Calculated properties

crystal & space group & system & theory & remark & result \\
\hline
V-Pd compound V$_2$Pd$_3$ & Cmcm, No. 63 & (001) facet, thickness t = 8.7 Å & MS-B86bl & doubtful: it includes the strain energy of another functional's geometry & surface energy σ 1.75 J/m2 \\
Tl2MnSnTe4 & I-42m & (100) surface, 4.2 Å film & GGA-PBEsol & not the ground state & magnetization M 0.62 μB/atom \\